Computed values

Si(100)-(2×1), with one H on each dimer atom, etch step (*O)(*Si)(*SiH)SiH + H(g) → (*Si)(*SiH)SiH2 + *O• (H• breaking the Si-O back bond, from the Si side; O inserted in one of its back bonds), 1.18 nm² cell by HSE06-D3(BJ)//r2SCAN+rVV10 (remark: its k-points omit Γ, so the gap may be too wide) → calculated initial thin-slab band gap including surface states 2.29 eV, slab HOMO energy vs. vacuum before the reaction step -5.60 eV, E_LUMO (slab, before reaction, vs. vacuum) -3.31 eV
HfO2 in the tetragonal P42/nmc phase with 6.25% carbon substitution on the cation sublattice, stress-free, one quasi-random Hf30C2O64 cell by DFT-LDA (remark: not checked against measurements; the tetragonal cell is distorted, and is tetragonal only on average) → calculated electronic band gap (counting any defect levels) 4.0 eV
HfO2:Co (Pca2₁, 6.25% cation-site substitution, 3.12% of O sites vacant for charge balance), stress-free, one quasi-random Hf30Co2O62 cell by r²SCAN → average clamped static dielectric constant 21.3, ε_aa(0) at fixed strain, a being the long axis 19.0, constant-strain static dielectric constant, b-axis component 22.3, static dielectric constant along the polar c axis at fixed strain 22.6
gaseous TaCl3(OiPr), name: trichloro(isopropoxo)tantalum by binary-encounter-Bethe (BEB) theory on Hartree-Fock orbitals with an ωB97M-V threshold (remark: not checked against measurements; Hartree-Fock's electronic state may differ from DFT's) → k_ion (Maxwellian electrons, k_BT = 2 eV) 5.1e-16 m³/s, k_ion (Maxwellian electrons, k_BT = 3 eV) 3.7e-15 m³/s, k_ion (Maxwellian electrons, k_BT = 5 eV) 2.5e-14 m³/s, k_ion (Maxwellian electrons, k_BT = 10 eV) 1.4e-13 m³/s
AlMe3 adsorbed on θ-TaN(0001), with a full layer of NH in the places of the next N, coverage 1.12 per nm², intact by vdW-DF2 (remark: not checked against measurements; an idealized termination) → adsorption energy relative to ½ Al2Me6 -0.15 eV
an isolated pair of neutral N and In atoms, lowest electronic state found, classical scattering by the repulsive part of the potential, by centre-of-mass energy by scalar-relativistic LDA (remark: not checked against measurements) → momentum-transfer cross section at 100 eV 2.75 Å², momentum-transfer cross section at 300 eV 1.62 Å², momentum-transfer cross section at 1000 eV 0.808 Å², momentum-transfer cross section at 3000 eV 0.361 Å²
clean (110) surface of tungsten, bis(ethylcyclopentadienyl)ruthenium adsorbed on a full inhibitor layer of acetic acid (bound by AcOH → C2H3O2* + ½ H2; 7.4 per nm²), less one molecule per cell,, 1.48 nm² cell by optB88-vdW//r2SCAN+rVV10 (remark: not checked against measurements) → non-dissociative adsorption energy (negative if bound) -0.54 eV
t-ZrO2 (110) slab in vacuum (P42/nmc, 6 cation layers), indexed on a 3.6 × 3.6 × 5.2 Å cell, in-plane lattice relaxed, with areas as cut, bare by HSE06 on r2SCAN+rVV10 geometries (remark: this method missed its lab check; the k-mesh can miss a band edge) → ionization energy from the bulk VBM averaged over both surfaces 8.94 eV